First-principles data

CuAg<sub>3</sub>Hf<sub>2</sub>P<sub>4</sub> (Cm) was studied in DFT-PBEsol (remark: doubtful: the cell and its end members may not have kept one structure), where its E<sub>mix</sub> (ref. Cu<sub>2</sub>HfP<sub>2</sub> and Ag<sub>2</sub>HfP<sub>2</sub>, both P-3m1) equals 20.73 meV/atom.